Computed values

Calculations on the (111) surface of CoSi₂, terminated by a Si-Co-Si trilayer and initially bare, after adsorbing 0.9 S per square nanometre (1.10 nm² supercell) with r2SCAN+rVV10 (remark: from a provisional projection) yield an ICOHP_avg,before of retained Co–Si back bonds for surface Co that ends up bonded to 1 added S of -2.06 eV and a mean ICOHP of the intact Co–Si back bonds after modification, for surface Co bonded to 1 added S of -1.81 eV.